Computed values

With hybrid DFT (HSE06), we obtain for Mg2Hg2SSe3 in No. 156 (biaxially strained by -3% in the (10-10) plane, cell otherwise fixed) an average nearest-neighbour interatomic distance of 2.516 Å, a shortest center-to-vertex distance in the S coordination polyhedron of 2.411 Å and a d_max from S to its first coordination shell of 2.537 Å. With DFT (PBEsol), we obtain for In2AlGaS4 in No. 1 (fixed In2AlGaSe4 cell) an average nearest-neighbour interatomic distance of 2.445 Å and an avg. NN distance at the S site (2 neighbors) of 2.304 Å. With DFT (r2SCAN), we obtain for In4BiSb2Se in No. 121 (biaxially strained by +2% in the (100) plane, cell otherwise fixed) an average nearest-neighbour interatomic distance of 2.862 Å, a shortest center-to-vertex distance in the Se coordination polyhedron of 2.828 Å and a d_max from Se to its first coordination shell of 2.828 Å. With DFT (PBEsol), we obtain for VAu3Cu2 in No. 123 (fixed VPd3Cu2 cell) an average nearest-neighbour interatomic distance of 2.611 Å and an avg. NN distance at the Au site (12 neighbors) of 2.658 Å. With DFT (r2SCAN), we obtain for LaNaOTe in No. 129 (fixed LaNaOSe cell) an average nearest-neighbour interatomic distance of 2.637 Å and an avg. NN distance at the Te site (4 neighbors) of 2.897 Å. With hybrid DFT (HSE06), we obtain for BaGa2B2O7 in No. 155 (fixed SrGa2B2O7 cell) an average nearest-neighbour interatomic distance of 1.552 Å and an avg. NN distance at the Ba site (6 neighbors) of 2.603 Å. Calculations on Mo2RhCu in No. 47 (fixed Mo2RhPt cell) with DFT (PBEsol) yield an average nearest-neighbour interatomic distance of 2.696 Å and an avg. NN distance at the Cu site (12 neighbors) of 2.740 Å. Calculations on CuCl3 in No. 12 (uniaxial strain ∥ [001]: -3.6%, transverse dimensions constant) with r2SCAN+D3(BJ) yield an average nearest-neighbour interatomic distance of 2.321 Å, a shortest center-to-vertex distance in the Cu coordination polyhedron of 2.318 Å and a d_max from Cu to its first coordination shell of 2.330 Å.